cesium barium tantalum oxide (CsBaTaO4) [P4/nmm, #129] by DFT-HSE06 => theoretical minimum direct band gap 3.79 eV
cesium tantalum selenide (CsTaSe3) [Cmc21, #36] by DFT-r2SCAN => theoretical minimum direct band gap 0.29 eV
HgIn3Ge3SbO14 [R-3m, #166] by DFT-HSE06 => theoretical minimum direct band gap 2.30 eV, theoretical energy gap including spin-orbit interaction 2.11 eV
InAs3O9 [P-6c2, #188] by DFT-HSE06 => theoretical minimum direct band gap 4.71 eV, theoretical energy gap including spin-orbit interaction 4.53 eV
SnO(SO4) [C2/c] by DFT-HSE06 => theoretical minimum direct band gap 4.97 eV
CaY2Te4 [R-3m] by DFT-HSE06 => theoretical minimum direct band gap 2.47 eV
LiCa3SbO6 [R-3c, #167] by DFT-HSE06 => theoretical minimum direct band gap 5.82 eV
copper zinc molybdenum oxide (Cu2ZnMo2O8) [P21/c, #14] by DFT-HSE06 => theoretical minimum direct band gap 2.73 eV